Pd2Sr3 in P4/mbm | r2SCAN | energy width of the hyperbolic regime: 0.00 eV | CIELAB chroma C*_ab: 5 | L* colour parameter: 76 | CIELAB a*: -2 | yellowness (b*): 4 | lowest principal plasma energy: 1.64 eV